DFT results

At the DD-PBE0 on HSE06 geometries level, O at the N position adjacent to Ge at the Al position in wurtzite AlN (charge -1, spin 1/2, about C1 symmetry, nucleus: Al with 4 N at 1.87 to 1.90 Å, 5.04 Å from the atom with the most spin) (remark: this charge is never the stable one; the isotropic part lacks core polarization) shows a ²⁷Al isotropic hyperfine coupling constant of 16.8 MHz and a ²⁷Al dipolar hyperfine coupling b (A<sub>∥</sub> = a<sub>iso</sub> + 2b) of 1.08 MHz.
At the DFT-PBEsol level, the band of the N-Si stretch of SiH bonded to two N and O (mixed with the symmetric N-C stretch of CH3 bonded to N; one mode per cell) at the reacting site after the step Hf-O-H* + SiH(NMe2)3 → Hf-O-SiH(NMe2)2* + HNMe2 (earlier: HfCl4 binds at O-H and loses Cl as HCl, then H2O replaces the grafted group's Cl with OH, releasing HCl (three times)) on α-cristobalite SiO2(101) with 4.9 single silanols per nm² (1.6 nm² cell) (remark: not checked against measurements; the product may have lower forms) shows an infrared intensity per cell for polarization perpendicular to the surface of 2.8 km/mol.
According to HISS, Ni on Y's site in cubic Y2O3 (Ia-3) (on the Y site with 6 O neighbours at a mean 2.28 Å, net spin 2 μB at charge -1 and 1 μB at charge -2, in a metastable form at charge -1) (remark: one vibration describes it poorly; the host also self-traps holes; such barriers missed their lab check, and real ones can be far lower) has a Marcus hole-capture barrier, q = -2 of 1.75 eV.
At the HSE06 ΔSCF on r2SCAN+rVV10 geometries level, a Ga atom (in CH4GaO; bonded to O and C, and to 2 O of the surface) of the adsorbed product of the step O-GaMe2* + H2O → O-GaMe(OH)* + CH4 (earlier: GaMe3 binds at O-H and loses Me as CH4) on hydroxylated (0001) surface of wurtzite ZnO with 5.6 bridging OH groups per nm² (coverage 0.92 per nm²) (remark: its lab check passed, but had no case like this; the slab has an unscreened polarization field; the slab's own field lowers the top's lines by roughly 0.2 eV against the substrate's; its calibration, in a metal, may not carry over; the product may have lower forms) shows a Ga 2p3/2 core-level binding energy (CLBE, from the surface's pre-adsorption vacuum level, aligned to one measured peak) of 1120.32 eV.
According to transition-state theory on r2SCAN+rVV10 with RPBE's prefactor, a lone Mg adatom at a square-microfaceted A step on Ni(111) (remark: this method missed its lab check on barriers; only a scale, as the barrier is under 3 kT) has a Γ<sub>hop</sub> per path on the terrace at 25 °C of 7.4e+11 s⁻¹, a Γ<sub>hop</sub> per path on the terrace at 100 °C of 9e+11 s⁻¹, a Γ<sub>hop</sub> per path on the terrace at 250 °C of 1.1e+12 s⁻¹ and a Γ<sub>hop</sub> per path on the terrace at 400 °C of 1.3e+12 s⁻¹.
At the DFT (r2SCAN) level, GaAs (F-43m) at a substitutional Tl doping level of 3.4×10²⁰ cm⁻³ (Ga-site dopant fraction x = 1.56%) (periodic array of neutral dopants, at the undoped r2SCAN lattice, no spin-orbit coupling) (remark: not checked against measurements) shows a ratio of free-carrier concentration in the host bands to dopant concentration of 0.00.
At the DFT (r2SCAN) level, antipolar orthorhombic Pbca HfO<sub>2</sub> with an indium cation fraction of 6.25% and a compensating oxygen-vacancy concentration of 1.56% of O sites (clamped to the polar phase's (111) plane at -2% biaxial strain, in its own lowest orientation, one quasi-random Hf30In2O63 cell) (remark: not checked against measurements) shows a total energy relative to the ferroelectric orthorhombic (Pca2_1) film of -10.5 meV per formula unit.
At the ωB97M-V//ωB97X-D3(BJ) level, the gas-phase oxidative addition Rh(hfac)(CO) + HCl → RhH(hfac)Cl(CO) (hfac: hexafluoroacetylacetonate) (remark: this method missed its lab check on activation energies) shows a TS enthalpy at 298 K relative to separated reactants (singlet pathway, step 2 of 2) of -68.6 kJ/mol.